DFT results

## strontium copper oxide Sr4CuO5 (Immm)
r²SCAN results
mass density: 5.26 g/cm3
formation energy ΔEcp relative to the most competing phases: 10 meV/atom
cohesive energy (E_coh): 5.10 eV atom⁻¹

## Zr-Pt-Al compound ZrPt4Al (I4/mmm)
r²SCAN results
mass density: 15.95 g/cm3
formation energy ΔEcp relative to the most competing phases: 11 meV/atom
cohesive energy (E_coh): 6.42 eV atom⁻¹
N(EF): 0.11 per eV per atom

## tantalum silver silicide Ta3AgSi (P2_1/m)
r²SCAN results
mass density: 13.37 g/cm3
cohesive energy (E_coh): 6.63 eV atom⁻¹
N(EF): 0.358 per eV per atom

## La-V-Cu compound LaV2Cu2 (P-3m1)
r²SCAN results
mass density: 6.82 g/cm3
formation energy ΔEcp relative to the most competing phases: 22 meV/atom
cohesive energy (E_coh): 4.31 eV atom⁻¹
N(EF): 0.76 per eV per atom